Calculated properties

transition-state theory on optB88-vdW//r²SCAN+rVV10 gives trimethylindium adsorbed on a full inhibitor layer of butanethiol (bound by BuSH + OH* → C4H9S* + H2O; 3.3 per nm²) on a-HfO$_{2}$ with a surface OH coverage of 6.7 per nm² (in-plane cell area 1.19 nm², pressure of the gas 10 Pa) (remark: not checked against measurements; one patch of a glass that a learned potential made; with estimated vibrations) a log10 of the equilibrium fractional coverage by the intact molecule, ignoring reactions (250 °C) of -5.5.
optB88-vdW//r²SCAN+rVV10 predicts that the reaction [C2H3O2]* + Mo(MeCp)(CO)2(NO) → [C2H3O2]Mo(MeCp)(CO)(NO)* + CO (Mo(MeCp)(CO)2(NO) = dicarbonyl(methylcyclopentadienyl)(nitrosyl)molybdenum) at a full inhibitor layer of acetic acid (bound by AcOH + OH* → C2H3O2* + H2O; 3.4 per nm²) on a-SiO$_{2}$ with a surface OH coverage of 4.1 per nm² (1.45 nm² of surface per supercell) (remark: not checked against measurements; from a constrained structure, not a true saddle; one patch of a glass that a learned potential made; the slab has a lower form) has a transition-state energy (relative to the separated reactants) of 0.60 eV and an activation barrier (from the adsorbed state) of 1.56 eV.
optB88-vdW//r²SCAN+rVV10 predicts that the reaction Ru(CO)3(dmbd·H)* + H2 → RuH(CO)3* + dmbd·H2 on TiN(111), with a full layer of O in the places of the next N, and H on one O in three, carrying the product of O-H* + Ru(dmbd)(CO)3 → O-Ru(CO)3(dmbd·H)* (0.93 nm² of surface per supercell) (remark: not checked against measurements; other bonds change too; the reference surface relaxed to a lower form) has a reaction energy (from the separated reactants to the adsorbed products) of -0.23 eV and a desorption energy of the gaseous product of 0.63 eV.
transition-state theory on r²SCAN+rVV10 gives the reaction C6H5* + H2 → C6H6 + H* at a full inhibitor layer of C6H6 (bound by C6H6 → C6H5* + ½ H2; 2.7 per nm²) on W (110), bare (in-plane cell area 1.48 nm², pressure of the gas 10 Pa) (remark: this method missed its lab check on layers' densities and losses; a lower path may exist; the saddle may be that of another motion) a Arrhenius activation energy of the reaction from the adsorbed state (250 °C) of 0.50 eV, a log10 of the prefactor of the reaction from the adsorbed state in s⁻¹ (250 °C) of 11.2, a log10 of the rate constant of the reaction from the adsorbed state in s⁻¹ (250 °C) of 6.3, a log10 of the reverse rate constant in s⁻¹ (250 °C) of -0.7 and a log10 of the reaction probability per collision (250 °C) of -12.7.